Simulation summary

compound & space group & system & theory & result \\
\hline
monoclinic UHf$_{3}$C$_{4}$ & C2/m & (001) surface plane & RPBE & adsorption energy of NH calculated with the RPBE functional 0.14 eV; adsorption energy of NH$_{2}$ calculated with the RPBE functional -0.48 eV; E$_{ads}$(NH) − E$_{ads}$(NH$_{2}$) (RPBE) 0.61 eV \\
Sr2Ca3C3P2 & Pnma & (010) surface & RPBE & adsorption energy of NH calculated with the RPBE functional 0.40 eV \\
rhombohedral ordered LaGa$_{0.5}$Al$_{1.5}$ & R$\bar{3}$m & (0001) surface plane & RPBE & adsorption energy of NH calculated with the RPBE functional -0.14 eV; adsorption energy of NH$_{2}$ calculated with the RPBE functional -0.57 eV; E$_{ads}$(NH) − E$_{ads}$(NH$_{2}$) (RPBE) 0.43 eV \\